Simulation summary

Within HSE06 hybrid DFT, the Sr_Hf–Cu_i center in baddeleyite-type hafnium oxide (charge +2, spin 1/2, about C1 symmetry, nucleus: Hf with 7 O at 2.01 to 2.33 Å, 2.08 Å from the atom with the most spin) is found to have a spin density integrated over the atom's Voronoi cell of -0.014 electrons, a s-orbital spin population in the atom's PAW sphere of -0.001 electrons, a spin-up minus spin-down p occupation in the atom's PAW sphere of -0.001 electrons and a d contribution to the site's PAW-sphere spin magnetisation of -0.013 electrons. A Cu_Si center in 3C-silicon carbide (F-43m) (3C polytype, charge -2, spin 1/2, about C1 symmetry, nucleus: Cu with 4 C at 2.01 to 2.04 Å, part of the defect and with the most spin) was studied in HSE06 hybrid DFT, where its spin density integrated over the atom's Voronoi cell equals 0.477 electrons, its spin-up minus spin-down p occupation in the atom's PAW sphere equals 0.025 electrons and its d contribution to the site's PAW-sphere spin magnetisation equals 0.417 electrons.